Crystal  Symmetry  Case  Functional  Remark  Result
rutile SnO2(110) fluorinated to a coverage of 9.3 F atoms/nm²  -  reaction Sn* + 4 F* + 4 Zn(C2H5)2(g) → Sn vacancy + Sn(C2H5)4(g) + 4 ZnF(C2H5)(g) at a top Sn atom (originally bonded to 5 O and 1 F), 1.29 nm² cell  RPBE//r2SCAN+rVV10  r2SCAN+rVV10 missed its lab check on which materials etch; sensitive to the slab's thickness  overall reaction energy per removed atom 1.10 eV
hexagonal La2O3  P-3m1  Sr on La's site next to interstitial H, charge 0, atom: O with 3 La at 2.34 to 2.42 Å and 1 Sr at 2.44 Å, 2.4 Å from the defect  r²SCAN  -  ground-state partial charge on oxygen from Bader analysis -1.38 e; Bader charge difference Δq of O (defective minus pristine crystal) -0.02 e
Ta2O5 in non-crystalline form  -  reaction Ta-O + CH3OH → Ta-OCH3 + H-O of one molecule with one Ta-O bond, mean over 3 typical bonds  rev-vdW-DF2 on r2SCAN+rVV10 geometries  barely checked against measurements; a learned potential made the glass; probably about 0.2 eV too low, to judge by coupled cluster on molecules; the search is unsure in glasses with a metal; at some sites the attacked bond doesn't fully break; a higher saddle may lie on the way; the search may have missed a lower form; at some sites it includes a lasting rearrangement of the glass  energy of the activated complex relative to the free gas and the bare glass 2.10 eV
vacant O site near the boundary between HfO2/SiO2 and a Si0.5Ge0.5(001) layer constrained to the in-plane Si lattice constant  -  0.7 Å into the amorphous SiO2 from interface 1, the upper (001) face of Si0.5Ge0.5 against SiO2, total charge 0, reaction: Si-Si + H2O → Si-OH + H-Si  r²SCAN  one path at one site in one model; only H's modes are counted; not checked against measurements  ZPE correction to E_a,fwd with ordinary hydrogen (protium) -0.139 eV; zero-point vibrational energy (ZPVE) correction to the forward barrier height, deuterium case -0.098 eV; zero-point vibrational energy correction to the reverse activation barrier, ordinary hydrogen (¹H) -0.071 eV; change in reverse barrier height due to zero-point energy, D case -0.050 eV; zero-point energy correction to the reaction energy, with hydrogen -0.069 eV; reaction ZPE change, products minus reactants, with D -0.048 eV
perovskite SrHfO3 with 1 La and 1 K co-substituted on the Sr site in 8 formula units  -  lowest arrangement found, stress-free, space group Pm, pseudocubic axes a ≤ b ≤ c  GGA-PBEsol  the same calculation in r2SCAN+rVV10 missed its lab check  soft TO mode frequency for E ∥ a 121 cm-1; b-axis soft-mode frequency 197 cm-1; frequency of the soft mode polarized along c 210 cm-1; a-axis soft-mode contribution normalized to the a-axis ionic dielectric constant 0.12; soft-mode fraction of the ionic dielectric constant along b 0.10; ratio of the soft-mode dielectric strength to the ionic permittivity along c 0.16
CH3CH2OH* → CH3CH2O* + H* on Ru(0001) at a p-cymene precoverage of 0.6 nm⁻²  -  1.59 nm² cell, cymene: p-cymene  rev-vdW-DF2  -  oxygen-hydrogen distance in the activated complex (bond being broken) 1.41 Å; imaginary frequency of the transition state (magnitude, rigid slab) 1162 cm-1; total net Bader charge of the adsorbed species in the TS geometry -0.38 e; zero-point vibrational energy correction to the forward reaction barrier -0.24 eV
pristine InAs(110)  -  band of the symmetric Mo-O stretch of O bonded to In and Mo (one mode per cell) at the reacting site after the step MoO2Cl2 → MoO2Cl* + Cl*, 1.6 nm² cell  GGA-PBEsol  not checked against measurements; the product may have lower forms; rough, from few k-points  per-cell infrared absorption intensity summed over x and y in the surface plane 800 km/mol
Si(GeH3)(SiH3)(OH)-GeH3 + HO2⁻ reaction in aqueous solution (Si–Ge bond oxidation, SiGe cluster model)  -  3 further explicit waters, etchant at 1 mol/L, multistep oxidation  ωB97M-V/C-PCM//B3LYP-D4  this method missed its lab check; ωB97M-V's barriers for Ge and SiGe are far above those from measured etch rates  Gibbs free energy of activation ΔG‡ at 25 °C for the greatest climb from the reactants or any previously reached minimum 31.1 kJ/mol; log₁₀(k_TST/s⁻¹) per bond (25 °C, [etchant] = 1 M) 7.3
reaction SiCl4* → SiCl3* + Cl* on Si-terminated PtSi(011) (axes b < a < c) precovered with 3.8 PF3 per nm²  -  1.58 nm² cell  harmonic transition-state theory on r2SCAN+rVV10//rev-vdW-DF2  the same calculation in rev-vdW-DF2 missed its lab check on clean surfaces' barriers; the layer has a lower arrangement that the search missed; the barrier may be too high, as the path starts above the reactants' lowest state; the surface itself rearranges; the layer rearranges into a higher form than its reference, and a lower one may exist; may be too fast, as any rise to the separated fragments isn't counted  base-10 logarithm of the forward reaction rate constant in s⁻¹ at 200 °C -0.8; base-10 logarithm of the forward reaction rate constant in s⁻¹ at 300 °C 1.5; base-10 logarithm of the forward reaction rate constant in s⁻¹ at 400 °C 3.1; common logarithm of the reaction probability per surface collision from the gas phase at 300 °C, layer blocking not included -10.9
HfSiO4  I41/amd  Al on Si's site next to Ti on Hf's site, charge +2, spin 3/2, about C1 symmetry, nucleus: Al with 4 O at 1.69 to 1.81 Å, part of the defect, 1.81 Å from the atom with the most spin  HSE06  the isotropic part lacks core polarization  principal ²⁷Al hyperfine coupling of smallest magnitude -13.5 MHz; intermediate-magnitude principal value of the ²⁷Al hyperfine tensor -14.1 MHz; largest-magnitude principal value of the ²⁷Al hyperfine tensor -15.1 MHz
oxygen interstitial (O_i) in the vicinity of the bixbyite In2O3(001)–amorphous Al2O3 interface  -  7.5 Å into the bixbyite In2O3 from interface 1, bonded to 1 In + 2 O at charge +2, bonded to 4 In at charge -2, Fermi level at the VBM of bixbyite In2O3, against O2 molecules  r²SCAN  one site in one model; the defect moves or rebonds away from this site; its depth differs with its charge; not checked against measurements  formation energy, charge state -1 3.42 eV; formation energy, charge state -2 4.80 eV
P21/c HfO2 with 12.5% of the cations replaced by La, charge-balanced by O vacancies at 3.12% site concentration  -  clamped to the polar phase's (111) plane at +2% biaxial strain, in its own lowest orientation, one quasi-random Hf28La4O62 cell  r2SCAN+rVV10  -  mean Bader net atomic charge on lanthanum 2.15 e